DFT results

HSE12 run on Sn2ZnO3 in Pmn21, sheet, 1 layer finished: theoretical min. direct gap = 3.265 eV
HSE12s run on AsBa2MgSb, (100)-oriented film, ~10 Å thick, indexed on the ordered crystal's axes finished: theoretical min. direct gap = 1.190 eV
HSE06 run on Ag2KO4V in I-42m, #121, (100) slab, 5.8 Å slab finished: theoretical min. direct gap = 2.517 eV
HSE06@PBE run on SSeTeZn3 in Imm2, #44 finished: theoretical min. direct gap = 1.986 eV
HISS+SOC run on ClIPb in P4/nmm, #129, (100) slab, 14.2 Å slab finished: theoretical min. direct gap = 2.897 eV
N12-SX run on ordered Hg0.5Zn0.5Se0.5Te0.5 in Pmn2_1, #31 finished: theoretical min. direct gap = 0.488 eV
r2SCAN run on PSbSnZn in Cc, #9, (010) slab, 4.2 Å slab finished: theoretical min. direct gap = 1.173 eV
r2SCAN+D3(BJ) run on Sr2Zr3O8 in C2/m finished: theoretical min. direct gap = 4.648 eV